Formula & System & Method & Remark & Result \\
\hline
C–H bond scission of adsorbed CH to C* and H* on Ir(211) & - & optB88-vdW//rev-vdW-DF2 & the same calculation in rev-vdW-DF2 missed its lab check & E$_a$ from the adsorbed reactant 0.99 eV \\
dissociative electron capture by gaseous AlCl₂(AsH₃) to give AlCl(AsH₃) + Cl⁻ & - & PBE0-D3(BJ)//ωB97X-D3(BJ) & not checked against measurements & E$_{th}$ (thermochemical, 0 K) -0.06 eV \\
neutral Cl atom interacting with a neutral Ag atom in vacuum & lowest electronic state found, head-on collision, by centre-of-mass energy & scalar-relativistic CCSD(T) & not checked against measurements & minimum internuclear distance at a collision energy of 1000 eV 0.567 Å; minimum internuclear distance at a collision energy of 3000 eV 0.3863 Å \\
substoichiometric polar Pca2_1 HfO$_2$ with uncompensated oxygen vacancies occupying 3.12% of the O sublattice & stress-free, Hf32O62 cell & DFT (PBEsol) & not checked against measurements & B$_H$ 212 GPa; G$_{VRH}$ 111 GPa \\